Simulation summary

1. monoclinic HfO2 in P21/c, interstitial Fe, in its lowest form at each charge: DD-r2SCAN (remark: not checked against measurements) relaxation volume (charge +3, Fermi level at the valence band top) 6.2 Å³, relaxation volume (charge +3, Fermi level at the conduction band bottom) 9.9 Å³
2. rhombohedral antimony tritelluride in R-3m, Li interstitial (Li_i), μ_i = μ_i(pure element) for every species: r2SCAN+rVV10 with HSE06 band edges (remark: an unsure finite-size correction; a lower state may be missing; not checked against measurements) formation energy with Fermi level in mid gap -1.11 eV, most stable charge with Fermi level in mid gap 1 e
3. cleavage of chlorine from surface-bound AlH(CH3)2Cl, with AlH(CH3)2 and Cl both staying adsorbed, on Ni2Al3(10-11) terminated by aluminum: harmonic transition-state theory on RPBE//rev-vdW-DF2 (remark: an earlier saddle may be higher) log10 of the forward rate constant in s⁻¹ (200 °C) 10.4, log10 of the forward rate constant in s⁻¹ (300 °C) 10.7, log10 of the forward rate constant in s⁻¹ (400 °C) 11.0, log10 of the backward rate constant in s⁻¹ (300 °C, per site at unit coverages) 8.3
4. gaseous PtCl4, name: platinum tetrachloride: binary-encounter-Bethe (BEB) theory on Hartree-Fock orbitals with an ωB97M-V threshold (remark: not checked against measurements) electron-impact ionization rate coefficient (Maxwellian electrons, kT = 2 eV) 1.8e-16 m³/s, electron-impact ionization rate coefficient (Maxwellian electrons, kT = 3 eV) 2.1e-15 m³/s
5. amorphous In-Zn-O with In:Zn = 1:1, O atom (bonded to 2 In and 2 Zn; 3.81 Å from the defect) (the higher in coupling of 2 such) at interstitial H (charge -1; as a hydroxyl; nearest metals In at 2.6 Å, In at 2.7 Å, In at 3.2 Å, In at 3.2 Å and In at 3.4 Å): r²SCAN (remark: such values missed their lab check; a learned potential made the glass; it may ionize in a larger cell; metals trap two of the electrons, and in HSE06 such forms are almost never as stable as charge +1) quadrupole coupling C_Q of ¹⁷O 3.02 MHz, field-gradient asymmetry η 0.73
6. rutile germanium oxide in P42/mnm, Cu-for-Ge substitution (CuGe), spin-polarized, total moment 4 μB at charge state +1 and 3 μB at charge state 0: HISS (remark: this method missed its lab check) transition level above valence band (+1/0) 0.68 eV, transition level below conduction band (+1/0) 4.36 eV
7. AlN(0001), with three F for every four top Al atoms, recoil ejection of AlF from the surface, kick along the outward normal to the group AlF as a whole with ligands that it shared with its neighbours, which has 3 Al-N, 1 Al-F and 1 F-Al bonds to the surface and whose Al lies 1.69 Å below the highest atom, 1.00 nm² cell at 0 K, one trajectory after a recoil of 13.12 eV, the departing fragment being the kicked atoms with any ligands that hung on them, less any that have broken away: r2SCAN molecular dynamics kinetic energy of the departing fragment along the normal (at 7.43 fs) 11.11 eV, kinetic energy of the departing fragment along the normal (at 15.93 fs) 7.40 eV, kinetic energy of the departing fragment along the normal (at 26.05 fs) 4.33 eV, kinetic energy of the departing fragment along the normal (at 38.9 fs) 2.13 eV, kinetic energy of the departing fragment along the normal (at 60.97 fs) 0.77 eV, kinetic energy of the departing fragment along the normal (at 90.71 fs) 0.82 eV
8. breaking of the Ge–H bond in GeH3-H by aqueous NH2O⁻, microsolvated by 3 additional H2O, c(etchant) = 1 mol/L, direct path without an adduct: LC-ωPBE-D3(BJ)/SMD//B3LYP-D4 (remark: this method missed its lab check; a lower path may exist; ωB97M-V's barriers for Ge and SiGe are far above those from measured etch rates) Gibbs energy barrier at 25 °C (largest rise from the reactants or any minimum reached first) 124.9 kJ/mol, log10 of the Eyring rate per bond in s⁻¹ (25 °C, 1 mol/L of etchant) -9.1